Q: What does optB88-vdW//r2SCAN+rVV10 give for bis(ethylcyclopentadienyl)ruthenium adsorbed on a full inhibitor layer of tris(dimethylamino)(methyl)silane (bound by SiMe(NMe2)3 + H* → SiC5H15N2* + C2H7N; 1.4 per nm²), less one molecule per cell, on amorphous SiO2 with 4.1 OH/nm² (1.45 nm² supercell) (remark: not checked against measurements; one patch of a glass that a learned potential made; the slab has a lower form)?
A: The molecular E_ads, negative for exothermic adsorption is -1.45 eV.

Task: estimate the HSE06-D3(BJ)//r2SCAN+rVV10 result for MoO2Cl2 adsorbed on a full inhibitor layer of (dimethylamino)trimethylsilane (bound by SiMe3(NMe2) + H* → SiC3H9* + C2H7N; 2.7 per nm²) on amorphous MoO3 with 4.1 × 10¹⁴ OH/cm² (model of Mo native oxide) (1.46 nm² supercell) (remark: not checked against measurements; a surface atom is drawn up, over an unknown barrier; one patch of a glass that a learned potential made).
Answer: molecular E_ads, negative for exothermic adsorption -0.45 eV